Simulation summary

| crystal | case | theory | remark | effective correlation energy U (charge 0) [eV] |
|---|---|---|---|---|
| a C vacancy near the interface of SiO2 on the polar faces of 4H-SiC (model 3) | 3.2 Å into the 4H-SiC from interface 2, the C face, (000-1), of 4H-SiC against SiO2, at a site bonded to 4 Si | TASK | one site in one model; a nearby site is lower; a lower state of another sort isn't counted; includes a wider rearrangement of the stack; the carrier is trapped on other atoms nearby; involves a charge that breaks a bond of the interface's own; the same calculation in HSE06 missed its lab check | 1.65 |